According to vdW-DF3-opt2, AlB2N2P (P3m1, trigonal) has a density of states within about 0.4 eV of the Fermi level of 0.071 states/eV per atom. According to DFT-r2SCAN, Ta2W2Cu (I4/mmm) has a density of states within about 0.4 eV of the Fermi level of 0.613 states/eV per atom and a highest zone-centre vibration of the computed cell of 209.5 cm⁻¹. According to r2SCAN+SOC, discandium carbide (Fd-3m, cubic) has a density of states within about 0.4 eV of the Fermi level of 0.650 states/eV per atom. At the r2SCAN+SOC level, niobium monoboride (P2_1/m, monoclinic) shows a density of states within about 0.4 eV of the Fermi level of 0.233 states/eV per atom. According to vdW-DF3-opt2, Ti2TaMoNb2C6 (C2) has a density of states within about 0.4 eV of the Fermi level of 0.351 states/eV per atom. At the DFT-r2SCAN level, Ca3YLu2Rh6 (Cmmm, orthorhombic) shows a density of states within about 0.4 eV of the Fermi level of 0.362 states/eV per atom. At the DFT-r2SCAN level, B2 PtAl shows a density of states within about 0.4 eV of the Fermi level of 0.310 states/eV per atom. According to DFT-HSE06, ReRh2Al3 (P4/mmm, tetragonal) has a density of states within about 0.4 eV of the Fermi level of 0.420 states/eV per atom and a highest zone-centre vibration of the computed cell of 413.0 cm⁻¹. At the DFT-HSE06 level, In3GaN2Sb2 (Cm) shows a density of states within about 0.4 eV of the Fermi level of 0.110 states/eV per atom. According to vdW-DF3-opt2, ordered In0.5Ga0.5AlBSb3 (Cm, monoclinic) has a density of states within about 0.4 eV of the Fermi level of 0.083 states/eV per atom. At the vdW-DF level, HfWMo2Te8 (C2, monoclinic) shows a density of states within about 0.4 eV of the Fermi level of 0.679 states/eV per atom. At the DFT-PBEsol level, SrCaY2Au4Zn4 (C2/m) (+1.2% biaxial strain in the (001) plane) (remark: doubtful: the average over energy may be far from the value at the Fermi level itself, and can even change the other way) shows a density of states within about 0.4 eV of the Fermi level of 0.624 states/eV per atom. At the LAK level, La6Sc2SO (Fm-3m, cubic) shows a density of states within about 0.4 eV of the Fermi level of 1.136 states/eV per atom. According to DFT-PBEsol, rock salt scandium phosphide (Fm-3m, cubic) has a density of states within about 0.4 eV of the Fermi level of 0.142 states/eV per atom, a shear modulus (Hill average) of 66.40 GPa, a Young's modulus (Hill average) of 164.4 GPa, an elastic constant C11 of 239.9 GPa, an elastic constant C12 of 36.87 GPa and an elastic constant C44 of 49.66 GPa. According to DFT-PBEsol, Zr2ZnN (C2/m, monoclinic) has a density of states within about 0.4 eV of the Fermi level of 0.499 states/eV per atom and a highest zone-centre vibration of the computed cell of 526.3 cm⁻¹. At the LDA (VWN) level, Cr2FeAl (Pmmm, orthorhombic) shows a density of states within about 0.4 eV of the Fermi level of 1.129 states/eV per atom and a largest spin moment on one atom of 0.001 μB. At the DFT (LDA) level, Nb6CN2 (P-31m, trigonal) shows a density of states within about 0.4 eV of the Fermi level of 0.367 states/eV per atom and an energy of mixing from Nb2N and Nb2C in the P-31m structure of -8.474 meV/atom. According to DFT-PBEsol, Ti3RuNiCu (P4mm, tetragonal) has a density of states within about 0.4 eV of the Fermi level of 1.042 states/eV per atom and a highest zone-centre vibration of the computed cell of 297.4 cm⁻¹. At the r2SCAN-L level, ordered Ba0.5Ca1.5IrAgN (Fmmm, orthorhombic) shows a density of states within about 0.4 eV of the Fermi level of 0.383 states/eV per atom and an energy of mixing from Ba2IrAgN and Ca2IrAgN in the P4/mmm structure of 49.64 meV/atom. At the r2SCAN+rVV10 level, Cu3Rh (Immm, orthorhombic) shows a density of states within about 0.4 eV of the Fermi level of 0.790 states/eV per atom. At the DFT-HSE06 level, ordered Ca4Sn0.5Ge0.5P (I4/mmm, tetragonal) shows a density of states within about 0.4 eV of the Fermi level of 0.332 states/eV per atom. At the rVV10 level, V3GaC2 (P6_3/mmc, hexagonal) shows a density of states within about 0.4 eV of the Fermi level of 0.585 states/eV per atom. At the DFT-HSE06 level, W4V2CN5 (P3m1, trigonal) shows a density of states within about 0.4 eV of the Fermi level of 0.448 states/eV per atom. According to HSE03, Mn3Pd2PtNi6 (C2/m, monoclinic) (remark: doubtful: the cell isn't fully relaxed) has a density of states within about 0.4 eV of the Fermi level of 0.381 states/eV per atom, a spin polarisation near the Fermi level of -37.27 %, a largest spin moment on one atom of 4.271 μB and an energy of mixing from MnPtNi2 and MnPdNi2 in the P4/mmm structure of 4.171 meV/atom. According to OFR2, PtCoCuAl2 (Cm, monoclinic) has a density of states within about 0.4 eV of the Fermi level of 0.677 states/eV per atom. At the DFT (LDA) level, MnCr3Al2B4 (Cm, monoclinic) shows a density of states within about 0.4 eV of the Fermi level of 0.428 states/eV per atom. At the TM level, CoPtAl2 (P21) shows a density of states within about 0.4 eV of the Fermi level of 0.384 states/eV per atom, a spin polarisation near the Fermi level of -25.80 % and a largest spin moment on one atom of 1.027 μB. At the AM05 level, Ti6Mo2Cu3Ni (I4mm, tetragonal) shows a density of states within about 0.4 eV of the Fermi level of 1.132 states/eV per atom. According to DFT-HSE06, ordered Hf0.5Ti1.5NbN3 (P312, trigonal) (constrained to the HfNb2Mo3N6 lattice) has a density of states within about 0.4 eV of the Fermi level of 0.393 states/eV per atom. According to BEEF-vdW, CuPbGeAs3 (P1, triclinic) has a density of states within about 0.4 eV of the Fermi level of 0.207 states/eV per atom. According to DFT-r2SCAN, Ba2CuAgGe6 (Amm2, orthorhombic) has a density of states within about 0.4 eV of the Fermi level of 0.245 states/eV per atom, a highest zone-centre vibration of the computed cell of 204.5 cm⁻¹ and an energy of mixing from BaCuGe3 and BaAgGe3 in the I4mm structure of -4.456 meV/atom. At the DFT-PBEsol level, CrAuSe4 (P2/m, monoclinic) shows a density of states within about 0.4 eV of the Fermi level of 0.248 states/eV per atom and a largest spin moment on one atom of 2.684 μB.